DFT results

## Lu₆ZnInC₂ (P4/mmm)
GGA-PBEsol results
a-axis lattice constant: 4.699 Å
c-axis length: 9.424 Å
theoretical density: 10.01 g cm⁻³
⟨dNN⟩: 2.545 Å
minimum distance from In to its nearest neighbors: 3.323 Å
d_max from In to its first coordination shell: 3.343 Å